Simulation summary

crystal & system & method & remark & energy of the final state relative to the neutral passivated site alone and an electron at the conduction edge of Si0.75Ge0.25 [eV] \\
\hline
DB_Si (Ge2Si back-bond configuration) near the Si0.75Ge0.25(001)/SiO2/HfO2 interface (Si0.75Ge0.25 at the in-plane lattice constant of Si) & 0.6 Å into the Si0.75Ge0.25 from interface 4, the lower (001) face of Si0.75Ge0.25 against SiO2, total charge -1, reaction: Si-H → H in one of that atom's back bonds & HSE06 hybrid DFT & one path at one site in one model; the bonds that change differ from those named; this method missed its lab check & 1.74 \\